Computed values

Crystal	Symmetry	Case	Method	Surface formation energy [J m⁻²]
magnesium lead fluoride (MgPbF6)	R-3	(11-20) face, 5.3 Å slab	r²SCAN	0.6